First-principles data

Task: estimate the r2SCAN+U+rVV10 result for CsCrBrCl2 (I4/mcm, No. 140).
Answer: average volume per atom 27.4 Å3/atom

Task: estimate the DFT-PBE result for Sc7Sn2B10 (P-6m2).
Answer: density 4.56 g cm⁻³, E_hull (compound itself excluded from the hull) 24 meV/atom, cohesive energy (E_coh) 5.91 eV per atom and electronic density of states at the Fermi level N(E_F) 0.46 per eV per atom

Task: estimate the r2SCAN+rVV10 result for GdMn2 (Fd-3m).
Answer: density 7.34 g cm⁻³, E_hull (compound itself excluded from the hull) 47 meV/atom, cohesive energy (E_coh) 3.76 eV per atom and electronic density of states at the Fermi level N(E_F) 0.80 per eV per atom

Task: estimate the DFT-PBE result for MgIn3 intermetallic (P63/mmc, No. 194).
Answer: density 5.96 g cm⁻³, E_hull (compound itself excluded from the hull) 22 meV/atom, cohesive energy (E_coh) 2.14 eV per atom and electronic density of states at the Fermi level N(E_F) 0.51 per eV per atom

Q: What does DFT-r2SCAN give for Sm2CuIn3 intermetallic (Pmm2, No. 25)?
A: The density is 8.00 g cm⁻³, the E_hull (compound itself excluded from the hull) is 30 meV/atom and the electronic density of states at the Fermi level N(E_F) is 0.61 per eV per atom.

Task: estimate the DFT-r2SCAN result for half-Heusler LuPtBi.
Answer: ΔE_f -1.10 eV per atom

Q: What does DFT-r2SCAN give for ErIr2In intermetallic (Fm-3m, No. 225) (remark: 4f moments left out)?
A: The magnetic moment per atom is 0.00 μB per atom.

Q: What does DFT-HSE06 give for wolframite-type MgWO4 (P2/c, No. 13)?
A: The computed minimum vertical gap between the valence and conduction bands is 5.04 eV and the density is 6.89 g cm⁻³.
Experiment gives it a band gap of 4.06 eV (wolframite, direct, optical absorption) and a density of 6.89 g/cm³.

Q: What does DFT-PBE give for V6RhGa intermetallic (Pm-3, No. 200) (no spin)?
A: The density is 7.29 g cm⁻³, the cohesive energy (E_coh) is 5.35 eV per atom and the electronic density of states at the Fermi level N(E_F) is 1.11 per eV per atom.

Q: What does r2SCAN+rVV10 give for MgPtTe (F-43m)?
A: The density is 9.08 g cm⁻³, the E_hull (compound itself excluded from the hull) is 77 meV/atom, the cohesive energy (E_coh) is 4.19 eV per atom and the electronic density of states at the Fermi level N(E_F) is 0.13 per eV per atom.

Q: What does DFT-r2SCAN give for CuV2O6 (copper vanadium oxide) (P-1, No. 2)?
A: The computed minimum vertical gap between the valence and conduction bands is 1.71 eV.

Task: estimate the DFT-HSE06 result for HgAuF4 (mercury gold fluoride) (P-1, No. 2).
Answer: computed E_gap 2.49 eV

Q: What does DFT-PBE give for Ti2PS (P63/mmc, No. 194)?
A: The average volume per atom is 15.5 Å3/atom.

Q: What does DFT-PBE give for Tl2SnCl6 (thallium tin chloride) (Fm-3m, No. 225)?
A: The ΔE_f is -1.07 eV per atom.

Q: What does DFT-HSE06 give for NaSrSb (F-43m)?
A: The computed minimum vertical gap between the valence and conduction bands is 2.23 eV.

Q: What does DFT-HSE06 give for KLi2CuO2 (potassium lithium copper oxide) (I4mm, No. 107)?
A: The computed minimum vertical gap between the valence and conduction bands is 4.99 eV.